monoclinic AgAl2CuTa2 [C2/m] by HSEsol -> calculated Eg 0.00 eV
orthorhombic Nb3Ta [Cmcm] by HISS -> calculated Eg 0.00 eV
Na2InGaH4 [Amm2], +2.4% uniaxial strain along [001] by DSH -> calculated Eg 1.83 eV
rhombohedral AlO2V [R-3m] by r²SCAN -> calculated Eg 0.00 eV